## Pd2Al3 (P-3m1), suspended (10-10)-oriented film, 0.44 nm in thickness,, thickness 4 atomic layers, two Al-terminated surfaces, T = 300 K, I ∥ [0001]
PBEsol + non-self-consistent spin-orbit coupling on rescaled r2SCAN geometries results
remark: not checked against measurements; very sensitive to the Fermi level
ballistic Landauer conductance per width: 1.21 G₀/nm
ballistic conductance per unit cross-sectional area: 0.214 ×10¹⁵ S/m²
specific ballistic conductance (G/A) divided by its bulk value: 0.477
fraction of bulk conductivity at the same constant scattering time: 0.233